Simulation summary

formula  symmetry  functional  density of states within about 0.2 eV of the Fermi level [states/eV per atom]  mean Fermi velocity [10⁵ m/s]
B11 TiAg  P4/nmm  r2SCAN+SOC  0.399  4.540